Simulation summary

Q: What does rVV10 give for MoPd2 (R-3m, no. 166)?
A: The theoretical VBM–CBM gap is 0.00 eV.

Task: estimate the EV93 result for Vac_Fe (q = 0) (site 2 of 2) in YV4Fe8 (I4/mmm, no. 139) (26-atom host supercell) (remark: doubtful).
Answer: density of states N(E) averaged over approximately E_F ± 0.4 eV 1.056 states/eV per atom, spin polarization P close to the Fermi level -3.78 %, total spin magnetic moment of the cell 15.99 μB and largest local spin magnetic moment μ_spin 1.843 μB